Calculated properties

a-SiC:H (42 at.% H, Si40C44H60), reaction Si-H + H2S → Si-SH + H2 of one molecule with one Si-H bond, at one 1.5 Å bond picked for a low transition state, with the attacked Si bonded to 1 H and 3 C, and the leaving H to 1 Si, with the molecule beside it, before it reacts / r2SCAN+rVV10 (remark: the glass is a bond-switching model) / distance from the attacked Si to the leaving H 1.49 Å / distance from the attacked Si to the molecule's S 3.40 Å / distance from the molecule's S to the transferred H 1.34 Å / distance from the leaving H to the transferred H 2.18 Å